- Y3NiRh2 (P4/mmm): r2SCAN DOS(EF) 0.53 per eV per atom